Crystal & System & Functional & Remark & Result \\
\hline
amorphous In-Ga mixed oxide with a molar In-to-Ga ratio of 1:2 & O atom (neighbours Ga at 1.82 Å (which has 4 O), Ga at 1.85 Å (4 O), In at 2.16 Å (6 O); 3.89 Å from the defect) at an O vacancy (charge +2; the missing O was bonded to 1 In and 2 Ga; nearest metals Ga at 2.1 Å, Ga at 2.2 Å, In at 2.9 Å, In at 3.3 Å and Ga at 3.4 Å), 1 eV broadening, energy scale calibrated to ZnO's measured peak & LAK with a full core hole on r2SCAN geometries & such values missed their lab check; a learned potential made the glass & onset energy of the oxygen K-edge NEXAFS spectrum at the 0.25 Mb level 532.55 eV; intensity-weighted mean energy of the O K-edge absorption (528–548 eV) 538.70 eV; O K-edge NEXAFS peak position (1st of 4) 534.3 eV; energy position of oxygen K-edge XANES peak 2 of 4 536.6 eV; E_peak (O K-edge absorption, peak 3 of 4) 539.1 eV; location of the 4th of 4 maxima in the O K-edge absorption cross-section 540.7 eV \\
amorphous Ga-Zn mixed oxide with a molar Ga-to-Zn ratio of 1:1 & O atom (neighbours Ga at 1.90 Å (which has 4 O), Zn at 2.01 Å (4 O), Zn at 2.07 Å (4 O), Ga at 2.11 Å (5 O)), defect-free, quenched sample 2, 1 eV broadening, energy scale calibrated to ZnO's measured peak & LAK with a full core hole on r2SCAN geometries & such values missed their lab check; a learned potential made the glass & onset energy of the oxygen K-edge NEXAFS spectrum at the 0.25 Mb level 532.59 eV; intensity-weighted mean energy of the O K-edge absorption (528–548 eV) 538.53 eV; O K-edge NEXAFS peak position (1st of 2) 534.8 eV; energy position of oxygen K-edge XANES peak 2 of 2 537.2 eV \\
amorphous Ga-Zn mixed oxide with a molar Ga-to-Zn ratio of 5:1 & mean spectrum of 8 random O atoms, defect-free, quenched sample 4, 1 eV broadening, energy scale calibrated to ZnO's measured peak & r2SCAN with half a core hole & such values missed their lab check; a learned potential made the glass & onset energy of the oxygen K-edge NEXAFS spectrum at the 0.25 Mb level 532.84 eV; intensity-weighted mean energy of the O K-edge absorption (528–548 eV) 539.32 eV; energy position E_max of the only O K-edge XAS maximum 536.3 eV \\
amorphous In-Zn mixed oxide with a molar In-to-Zn ratio of 1:1 & O atom (neighbours Zn at 2.02 Å (which has 5 O), In at 2.17 Å (5 O), In at 2.18 Å (5 O), Zn at 2.29 Å (4 O); 2.66 Å from the defect) at an O vacancy (charge 0; the missing O was bonded to 2 In and 2 Zn; nearest metals In at 1.7 Å, In at 2.0 Å, Zn at 2.1 Å, Zn at 2.5 Å and In at 3.6 Å), 1 eV broadening, energy scale calibrated to ZnO's measured peak & r2SCAN with a full core hole & such values missed their lab check; a learned potential made the glass & onset energy of the oxygen K-edge NEXAFS spectrum at the 0.25 Mb level 531.20 eV; intensity-weighted mean energy of the O K-edge absorption (528–548 eV) 538.09 eV; O K-edge NEXAFS peak position (1st of 2) 532.5 eV; energy position of oxygen K-edge XANES peak 2 of 2 537.3 eV \\
amorphous In-Ga-Zn oxide (In:Ga:Zn = 2:1:1) & O atom (neighbours In at 2.10 Å (which has 6 O), In at 2.15 Å (5 O), In at 2.19 Å (4 O), In at 2.25 Å (5 O)), defect-free, quenched sample 7, 1 eV broadening, energy scale calibrated to ZnO's measured peak & r2SCAN with a full core hole & such values missed their lab check; a learned potential made the glass & onset energy of the oxygen K-edge NEXAFS spectrum at the 0.25 Mb level 531.68 eV; intensity-weighted mean energy of the O K-edge absorption (528–548 eV) 538.48 eV; O K-edge NEXAFS peak position (1st of 4) 533.2 eV; energy position of oxygen K-edge XANES peak 2 of 4 537.7 eV; E_peak (O K-edge absorption, peak 3 of 4) 543.3 eV; location of the 4th of 4 maxima in the O K-edge absorption cross-section 545.3 eV \\
amorphous In-Zn mixed oxide with a molar In-to-Zn ratio of 1:5 & O atom (neighbours Zn at 2.02 Å (which has 3 O), Zn at 2.05 Å (4 O), Zn at 2.08 Å (4 O), Zn at 2.11 Å (4 O), Zn at 2.17 Å (4 O); 2.75 Å from the defect) at an O vacancy (charge 0; the missing O was bonded to 4 Zn; nearest metals Zn at 1.7 Å, Zn at 1.8 Å, Zn at 1.9 Å, Zn at 2.1 Å and Zn at 3.2 Å), 1 eV broadening, energy scale calibrated to ZnO's measured peak & r2SCAN with a full core hole & such values missed their lab check; a learned potential made the glass; it may ionize in a larger cell & onset energy of the oxygen K-edge NEXAFS spectrum at the 0.25 Mb level 532.01 eV; intensity-weighted mean energy of the O K-edge absorption (528–548 eV) 538.23 eV; O K-edge NEXAFS peak position (1st of 2) 535.3 eV; energy position of oxygen K-edge XANES peak 2 of 2 544.9 eV \\
amorphous In-Zn mixed oxide with a molar In-to-Zn ratio of 5:1 & O atom (neighbours Zn at 1.95 Å (which has 4 O), In at 2.06 Å (5 O), In at 2.13 Å (6 O)), defect-free, quenched sample 2, 1 eV broadening, energy scale calibrated to ZnO's measured peak & r2SCAN with half a core hole & such values missed their lab check; a learned potential made the glass & onset energy of the oxygen K-edge NEXAFS spectrum at the 0.25 Mb level 530.95 eV; intensity-weighted mean energy of the O K-edge absorption (528–548 eV) 538.55 eV; O K-edge NEXAFS peak position (1st of 4) 532.4 eV; energy position of oxygen K-edge XANES peak 2 of 4 534.7 eV; E_peak (O K-edge absorption, peak 3 of 4) 538.2 eV; location of the 4th of 4 maxima in the O K-edge absorption cross-section 542.2 eV \\
In2O3 with an amorphous structure & mean spectrum of 56 random O atoms, defect-free, 1 eV broadening, energy scale calibrated to ZnO's measured peak & r2SCAN with half a core hole & such values missed their lab check; a learned potential made the glass & onset energy of the oxygen K-edge NEXAFS spectrum at the 0.25 Mb level 531.35 eV; intensity-weighted mean energy of the O K-edge absorption (528–548 eV) 538.35 eV; O K-edge NEXAFS peak position (1st of 2) 533.5 eV; energy position of oxygen K-edge XANES peak 2 of 2 538.1 eV \\
amorphous In-Zn mixed oxide with a molar In-to-Zn ratio of 1:2 & O atom (neighbours Zn at 1.96 Å (which has 4 O), Zn at 2.00 Å (4 O), Zn at 2.04 Å (4 O), In at 2.30 Å (6 O)), defect-free, quenched sample 2, 1 eV broadening, energy scale calibrated to ZnO's measured peak & LAK with a full core hole on r2SCAN geometries & such values missed their lab check; a learned potential made the glass & onset energy of the oxygen K-edge NEXAFS spectrum at the 0.25 Mb level 531.76 eV; intensity-weighted mean energy of the O K-edge absorption (528–548 eV) 538.00 eV; O K-edge NEXAFS peak position (1st of 3) 534.1 eV; energy position of oxygen K-edge XANES peak 2 of 3 536.5 eV; E_peak (O K-edge absorption, peak 3 of 3) 543.5 eV \\
amorphous In-Ga oxide (In:Ga = 1:5) & O atom (neighbours Ga at 1.95 Å (which has 5 O), In at 2.08 Å (5 O), In at 2.09 Å (6 O), Ga at 2.27 Å (5 O)), defect-free, quenched sample 1, 1 eV broadening, energy scale calibrated to ZnO's measured peak & r2SCAN with a full core hole & such values missed their lab check; a learned potential made the glass & onset energy of the oxygen K-edge NEXAFS spectrum at the 0.25 Mb level 532.01 eV; intensity-weighted mean energy of the O K-edge absorption (528–548 eV) 538.75 eV; O K-edge NEXAFS peak position (1st of 3) 534.0 eV; energy position of oxygen K-edge XANES peak 2 of 3 538.6 eV; E_peak (O K-edge absorption, peak 3 of 3) 542.4 eV \\
Ga2O3 with an amorphous structure & O atom (neighbours Ga at 1.82 Å (which has 4 O), Ga at 1.97 Å (6 O), Ga at 1.98 Å (5 O)), defect-free, quenched sample 5, 1 eV broadening, energy scale calibrated to ZnO's measured peak & LAK with a full core hole on r2SCAN geometries & such values missed their lab check; a learned potential made the glass & onset energy of the oxygen K-edge NEXAFS spectrum at the 0.25 Mb level 532.55 eV; intensity-weighted mean energy of the O K-edge absorption (528–548 eV) 538.92 eV; O K-edge NEXAFS peak position (1st of 4) 534.9 eV; energy position of oxygen K-edge XANES peak 2 of 4 539.6 eV; E_peak (O K-edge absorption, peak 3 of 4) 542.0 eV; location of the 4th of 4 maxima in the O K-edge absorption cross-section 546.8 eV \\
amorphous In-Ga-Zn-O (In:Ga:Zn = 3:2:1) & O atom (neighbours Ga at 1.80 Å (which has 5 O), Zn at 2.03 Å (5 O), In at 2.11 Å (6 O)), defect-free, quenched sample 2, 1 eV broadening, energy scale calibrated to ZnO's measured peak & r2SCAN with half a core hole & such values missed their lab check; a learned potential made the glass & onset energy of the oxygen K-edge NEXAFS spectrum at the 0.25 Mb level 532.07 eV; intensity-weighted mean energy of the O K-edge absorption (528–548 eV) 538.99 eV; O K-edge NEXAFS peak position (1st of 3) 534.3 eV; energy position of oxygen K-edge XANES peak 2 of 3 540.3 eV; E_peak (O K-edge absorption, peak 3 of 3) 543.3 eV \\
amorphous In-Ga mixed oxide with a molar In-to-Ga ratio of 2:1 & O atom (of a hydroxyl; neighbours In at 2.03 Å (which has 4 O), In at 2.17 Å (6 O); H at 0.969 Å; 0.97 Å from the defect) at interstitial H (charge +1; as a hydroxyl; nearest metals In at 2.4 Å, In at 2.4 Å, In at 3.0 Å, Ga at 3.1 Å and Ga at 3.1 Å), 1 eV broadening, energy scale calibrated to ZnO's measured peak & r2SCAN with a full core hole & such values missed their lab check; a learned potential made the glass & onset energy of the oxygen K-edge NEXAFS spectrum at the 0.25 Mb level 532.76 eV; intensity-weighted mean energy of the O K-edge absorption (528–548 eV) 539.54 eV; O K-edge NEXAFS peak position (1st of 3) 535.3 eV; energy position of oxygen K-edge XANES peak 2 of 3 540.0 eV; E_peak (O K-edge absorption, peak 3 of 3) 546.4 eV \\
amorphous In-Ga-Zn-O (In:Ga:Zn = 2:3:1) & O atom (neighbours Ga at 1.90 Å (which has 5 O), Ga at 1.98 Å (4 O), In at 2.11 Å (5 O), Zn at 2.20 Å (5 O); 2.47 Å from the defect) at an O vacancy (charge 0; the missing O was bonded to 2 In and 2 Ga; nearest metals Ga at 1.6 Å, In at 1.8 Å, In at 2.5 Å, Ga at 2.8 Å and Zn at 2.9 Å), 1 eV broadening, energy scale calibrated to ZnO's measured peak & r2SCAN with a full core hole & such values missed their lab check; a learned potential made the glass & onset energy of the oxygen K-edge NEXAFS spectrum at the 0.25 Mb level 532.00 eV; intensity-weighted mean energy of the O K-edge absorption (528–548 eV) 538.48 eV; O K-edge NEXAFS peak position (1st of 4) 535.1 eV; energy position of oxygen K-edge XANES peak 2 of 4 537.2 eV; E_peak (O K-edge absorption, peak 3 of 4) 539.5 eV; location of the 4th of 4 maxima in the O K-edge absorption cross-section 545.5 eV \\
amorphous In-Ga-Zn oxide (In:Ga:Zn = 1:2:1) & O atom (neighbours Zn at 1.94 Å (which has 4 O), Ga at 1.98 Å (5 O), Zn at 2.08 Å (4 O), Ga at 2.15 Å (5 O); 2.52 Å from the defect) at an O vacancy (charge +2; the missing O was bonded to 1 In and 2 Zn; nearest metals Zn at 2.0 Å, In at 2.0 Å, Zn at 2.1 Å, Ga at 3.5 Å and In at 3.7 Å), 1 eV broadening, energy scale calibrated to ZnO's measured peak & r2SCAN with half a core hole & such values missed their lab check; a learned potential made the glass; includes a lasting rearrangement of the glass & onset energy of the oxygen K-edge NEXAFS spectrum at the 0.25 Mb level 532.17 eV; intensity-weighted mean energy of the O K-edge absorption (528–548 eV) 538.67 eV; O K-edge NEXAFS peak position (1st of 2) 534.8 eV; energy position of oxygen K-edge XANES peak 2 of 2 538.2 eV \\
amorphous In-Zn mixed oxide with a molar In-to-Zn ratio of 2:1 & O atom (neighbours Zn at 2.05 Å (which has 5 O), In at 2.13 Å (6 O), In at 2.15 Å (6 O), In at 2.17 Å (6 O)), defect-free, quenched sample 3, 1 eV broadening, energy scale calibrated to ZnO's measured peak & r2SCAN with half a core hole & such values missed their lab check; a learned potential made the glass & onset energy of the oxygen K-edge NEXAFS spectrum at the 0.25 Mb level 531.49 eV; intensity-weighted mean energy of the O K-edge absorption (528–548 eV) 538.55 eV; O K-edge NEXAFS peak position (1st of 3) 533.2 eV; energy position of oxygen K-edge XANES peak 2 of 3 535.6 eV; E_peak (O K-edge absorption, peak 3 of 3) 540.0 eV \\
amorphous In-Ga-Zn-O (In:Ga:Zn = 10:1:1) & O atom (neighbours In at 2.05 Å (which has 6 O), In at 2.10 Å (5 O), In at 2.10 Å (5 O); 2.07 Å from the defect) at an O vacancy (charge +2; the missing O was bonded to 3 In; nearest metals In at 1.8 Å, In at 2.4 Å, In at 2.5 Å, In at 3.2 Å and In at 3.3 Å), 1 eV broadening, energy scale calibrated to ZnO's measured peak & r2SCAN with half a core hole & such values missed their lab check; a learned potential made the glass & onset energy of the oxygen K-edge NEXAFS spectrum at the 0.25 Mb level 530.94 eV; intensity-weighted mean energy of the O K-edge absorption (528–548 eV) 538.71 eV; O K-edge NEXAFS peak position (1st of 5) 532.4 eV; energy position of oxygen K-edge XANES peak 2 of 5 534.2 eV; E_peak (O K-edge absorption, peak 3 of 5) 537.1 eV; location of the 4th of 5 maxima in the O K-edge absorption cross-section 542.2 eV \\
amorphous In-Ga-Zn-O (In:Ga:Zn = 4:1:1) & O atom (neighbours In at 2.09 Å (which has 6 O), In at 2.16 Å (5 O), In at 2.18 Å (5 O), In at 2.26 Å (7 O)), defect-free, quenched sample 7, rearranged to a lower form, 1 eV broadening, energy scale calibrated to ZnO's measured peak & LAK with a full core hole on r2SCAN geometries & such values missed their lab check; a learned potential made the glass & onset energy of the oxygen K-edge NEXAFS spectrum at the 0.25 Mb level 531.55 eV; intensity-weighted mean energy of the O K-edge absorption (528–548 eV) 538.53 eV; O K-edge NEXAFS peak position (1st of 2) 533.2 eV; energy position of oxygen K-edge XANES peak 2 of 2 539.0 eV \\
amorphous In-Ga-Zn-O (In:Ga:Zn = 3:1:2) & O atom (neighbours Zn at 1.93 Å (which has 4 O), Zn at 2.11 Å (4 O), In at 2.18 Å (5 O), In at 2.33 Å (5 O); 2.49 Å from the defect) at an O vacancy (charge +2; the missing O was bonded to 1 In and 3 Zn; nearest metals Zn at 2.2 Å, In at 2.3 Å, Zn at 2.5 Å, Zn at 2.5 Å and Zn at 3.4 Å), 1 eV broadening, energy scale calibrated to ZnO's measured peak & r2SCAN with half a core hole & such values missed their lab check; a learned potential made the glass & onset energy of the oxygen K-edge NEXAFS spectrum at the 0.25 Mb level 530.98 eV; intensity-weighted mean energy of the O K-edge absorption (528–548 eV) 538.34 eV; O K-edge NEXAFS peak position (1st of 4) 533.5 eV; energy position of oxygen K-edge XANES peak 2 of 4 535.5 eV; E_peak (O K-edge absorption, peak 3 of 4) 539.3 eV; location of the 4th of 4 maxima in the O K-edge absorption cross-section 545.2 eV \\
low-density amorphous InGaZnO4 (4.75 g/cm³) & O atom (neighbours Ga at 1.88 Å (which has 4 O), Ga at 1.91 Å (4 O), In at 2.29 Å (5 O); 2.28 Å from the defect) at an O vacancy (charge +2; the missing O was bonded to 2 In and 1 Ga; nearest metals In at 1.9 Å, In at 2.5 Å, Ga at 2.7 Å, Ga at 3.4 Å and In at 3.8 Å), 1 eV broadening, energy scale calibrated to ZnO's measured peak & r2SCAN with half a core hole & such values missed their lab check; a learned potential made the glass & onset energy of the oxygen K-edge NEXAFS spectrum at the 0.25 Mb level 531.55 eV; intensity-weighted mean energy of the O K-edge absorption (528–548 eV) 538.35 eV; O K-edge NEXAFS peak position (1st of 2) 534.3 eV; energy position of oxygen K-edge XANES peak 2 of 2 537.7 eV \\
amorphous In-Ga-Zn-O (In:Ga:Zn = 2:1:2) & O atom (neighbours Zn at 1.99 Å (which has 5 O), In at 2.18 Å (5 O), In at 2.24 Å (5 O), In at 2.26 Å (6 O)), defect-free, quenched sample 6, 1 eV broadening, energy scale calibrated to ZnO's measured peak & LAK with a full core hole on r2SCAN geometries & such values missed their lab check; a learned potential made the glass & onset energy of the oxygen K-edge NEXAFS spectrum at the 0.25 Mb level 531.35 eV; intensity-weighted mean energy of the O K-edge absorption (528–548 eV) 538.35 eV; O K-edge NEXAFS peak position (1st of 4) 533.3 eV; energy position of oxygen K-edge XANES peak 2 of 4 539.8 eV; E_peak (O K-edge absorption, peak 3 of 4) 543.6 eV; location of the 4th of 4 maxima in the O K-edge absorption cross-section 545.8 eV \\
amorphous In-Ga oxide (In:Ga = 3:1) & O atom (neighbours In at 2.09 Å (which has 5 O), In at 2.14 Å (6 O), In at 2.20 Å (6 O), In at 2.31 Å (6 O)), defect-free, quenched sample 8, 1 eV broadening, energy scale calibrated to ZnO's measured peak & r2SCAN with a full core hole & such values missed their lab check; a learned potential made the glass & onset energy of the oxygen K-edge NEXAFS spectrum at the 0.25 Mb level 531.76 eV; intensity-weighted mean energy of the O K-edge absorption (528–548 eV) 538.19 eV; O K-edge NEXAFS peak position (1st of 2) 533.5 eV; energy position of oxygen K-edge XANES peak 2 of 2 539.1 eV \\